CdIn2GeSbAs3 (Cm), +0.75% uniaxial strain along [010]
functional: r2SCAN meta-GGA
largest Sb–ligand distance in the first coordination shell: 2.806 Å
average transverse strain: -0.216 %